Within HSE06 on r2SCAN geometries, an In atom (bonded to 5 O; 2.22 Å from the defect) at an O vacancy (charge +2; the missing O was bonded to 1 In and 3 Zn; nearest metals Zn at 2.0 Å, In at 2.2 Å, Zn at 2.4 Å, Zn at 2.7 Å and Zn at 3.3 Å) in amorphous form of InGaZnO4 (remark: such values missed their lab check, which had only other elements; a learned potential made the glass; includes a lasting rearrangement of the glass) is found to have an indium-115 quadrupolar coupling C_Q of 321 MHz.